DFT results

substitutional Ge on the Ni site in amorphous Ni55W45, average over sites / RPBE on r2SCAN geometries (remark: the same calculation in r2SCAN missed its lab check; a learned potential made the glass; only 2 sites gave a value; sites were chosen for an easy hop of the host's atom) / activation energy of the vacancy hop relative to Ni's own (barrier difference less binding) -0.26 eV
substitutional Ag on the Ni site in amorphous Ni60Nb40, average over sites / DFT-r2SCAN (remark: this method missed its lab check; a learned potential made the glass; only 1 site gave a value; sites were chosen for an easy hop of the host's atom) / activation energy of the vacancy hop relative to Ni's own (barrier difference less binding) -0.53 eV
Pt on Ni's site in amorphous Ni55W45, mean over sites / DFT-r2SCAN (remark: this method missed its lab check; a learned potential made the glass; only 1 site gave a value; sites were chosen for an easy hop of the host's atom) / activation energy of the vacancy hop relative to Ni's own (barrier difference less binding) 0.21 eV
substitutional Si on the Ni site in amorphous Ni55W45, average over sites / DFT-r2SCAN (remark: this method missed its lab check; a learned potential made the glass; only 2 sites gave a value; sites were chosen for an easy hop of the host's atom) / activation energy of the vacancy hop relative to Ni's own (barrier difference less binding) 0.05 eV
substitutional Si on the Ni site in amorphous Ni50Zr50, average over sites / RPBE on r2SCAN geometries (remark: the same calculation in r2SCAN missed its lab check; a learned potential made the glass; only 2 sites gave a value; sites were chosen for an easy hop of the host's atom) / activation energy of the vacancy hop relative to Ni's own (barrier difference less binding) 0.25 eV